Simulation summary

At the r2SCAN meta-GGA level, K2VF5 (space group P4/mmm) shows a net spin moment of 0.00 μB per atom. According to r2SCAN meta-GGA, Cu2Ge3Sr3 (space group Cmcm) has a net spin moment of 0.00 μB per atom.